Calculated properties

Q: What does LDA give for Ag2HgSiTeSe3 (No. 31) (remark: doubtful: it includes the strain energy of another functional's geometry)?
A: The mixing energy relative to Ag2HgSiTe4 and Ag2HgSiSe4 in the Pmn21 structure is 12.47 meV atom⁻¹.

Task: estimate the r2SCANh+SOC result for Ag2HgSiTe2Se2 (Pc).
Answer: mixing energy relative to Ag2HgSiTe4 and Ag2HgSiSe4 in the Pmn21 structure 5.690 meV atom⁻¹

Q: What does r2SCANh+SOC give for Ag4Hg2Si2Te5Se3 (No. 1)?
A: The mixing energy relative to Ag2HgSiTe4 and Ag2HgSiSe4 in the Pmn21 structure is 9.031 meV atom⁻¹.